Calculated properties

H_i near the m-HfO2(001)/a-SiO2 interface, depth of 0.5 Å in amorphous SiO2 from interface 1, 1 O neighbor(s) in charge state +1, 2 Hf neighbor(s) in charge state -1
functional: r2SCAN meta-GGA
remark: one site in one model; one charge is only metastable; the H stays a proton, with its electrons on the stack's own atoms; the same calculation in HSE06 missed its lab check
thermodynamic transition level ε(+1/0) referenced to the valence band maximum of monoclinic HfO2: 5.19 eV